DFT results

crystal, space group, theory, remark, electron band mass [m₀]
ordered NaLaSe₀.₅S₁.₅, Cm, DFT-r2SCAN, doubtful, 0.66
K₂LiP, R3m, DFT (LDA), -, 0.19
BaY₂O₄ (barium yttrium oxide), Fd-3m, BEEF-vdW, -, 0.47
Rb2SrSe2O8, R-3m, MS1, -, 0.54
CsKCd2Cl4Br2, I4/mmm, GAM, -, 0.24
HfGeO₄ (hafnium germanate), P-42₁m, HLE17, -, 0.52
MgGa₂Te₂Se₂, C2, DFT-r2SCAN, doubtful, 0.22
Tl2HSI, P4mm, DFT-PBEsol, -, 0.33
ordered MgS₀.₅Se₀.₂₅Te₀.₂₅, C2/m, AM05, doubtful, 0.29
Cd4Zn3S6Se, R3m, DFT-PBEsol, -, 0.12
Al₄P₃N, R3m, r²SCAN-L, -, 0.23
Pb₂ScNbO₆ (PSN), R-3, DFT-PBEsol, -, 0.75
ordered Ba₀.₅Ca₀.₅AgAs₀.₅P₀.₅, C2/m, GAM, doubtful: the gap is so narrow that the bands may be inverted, 0.79
LaLuNb2O8, Cm, rMS-RPBEl, doubtful, 1.46
In₃Al₄As₇, R3m, DFT-r2SCAN, -, 0.08
Al3Ga2P3Se3, Pmm2, optB88-vdW, -, 0.41
Cd6Se3TeS2, P31m, DFT-r2SCAN, -, 0.11
YScAl2N4, P2/m, SCAN, -, 0.37
ordered SrBr₀.₇₅Cl₀.₂₅I, P1, DFT (LDA), -, 0.30
ScGaAlN₃, P-3m1, DFT (LDA), -, 0.35
CsRb₂Au₃P₂, R-3m, PBEsol+D3, -, 0.34
ordered BaAl₀.₅Ga₁.₅O₄, P1, DFT-HSE06, -, 0.40
MgCu2GeSe3Te, Cm, DFT-r2SCAN, -, 0.09
LiZn₂GaS₄, I-42m, r²SCAN+D4, -, 0.25
Ga₄AlBP₆, P3m1, DFT-r2SCAN, -, 0.23
CsFeF6, R-3m, DFT-r2SCAN, doubtful, 6.67
chalcopyrite BeGeN₂, -, LAK, -, 0.39
RbKLiP, P6₃mc, HISS, doubtful: it relaxed to a cell whose proportions differ from the given one's by over 8%, 0.24
RaAuOF, P4/nmm, HSE12s, -, 0.51
NaSbW₂O₈, I-4, DFT-PBEsol, -, 1.08
Be₃MgCd₂Se₆, C2, DFT-PBEsol, -, 0.17
NaScSeTe, R3m, DFT-HSE06, -, 0.58